DFT results

Calculations on a substitutional germanium impurity at the antimony site in ordered AlSb<sub>0.75</sub>As<sub>0.25</sub> in P-43m (atomically ordered alloy) with r2SCAN+rVV10 yield a Q<sub>Bader</sub>(Ge), q = 0 of -2.01 e and a Q<sub>Bader</sub>(Ge), q = -1 of -2.26 e.